Calculated properties

crystal	space group	system	theory	result	measured
AuTh₃C	#63	-	r2SCAN meta-GGA	mean atomic volume 24.7 Å³ per atom	-
Sn₅Rh₃Ba₂	#72	(010) surface plane	r2SCAN meta-GGA	work function φ 3.39 eV	-
Pd₅Mn₃	#65	-	revTPSS	density 10.14 g/cc; DOS at the Fermi level 0.47 per eV per atom	-
Ta6AlSb	Pm-3	-	DFT (PBEsol)	bulk modulus B0 195 GPa	-
rock-salt scandium monoselenide	-	-	r2SCAN meta-GGA	density 5.06 g/cc; energy relative to the most stable decomposition products 33 meV/atom; DOS at the Fermi level 0.59 per eV per atom	-
GaCo₄Fe	#12	-	PBEsol+DMFT at 600 K with a fixed double counting, paramagnetic	energy gap from paramagnetic DMFT 0.0 eV; largest equal-time local moment ⟨m_z²⟩^(1/2) from dynamical mean-field theory (DMFT) 2.68 Bohr magnetons; largest persistent on-site moment along one axis in the paramagnetic DMFT solution 2.41 Bohr magnetons	-
Rh₆Zr₂B	#225	-	r2SCAN meta-GGA	computed bandgap energy 0.00 eV	-
Co₄Fe	#87	-	r2SCAN meta-GGA	maximum local magnetic moment 2.99 Bohr magnetons; spontaneous magnetization 2.20 T; unsigned degree of spin polarisation at EF 63.8 %; energy gain of the FM state over the most stable alternative spin configuration 318 meV per magnetic atom	Fe0.2Co0.8 (alloy): saturation moment per atom 1.95 μB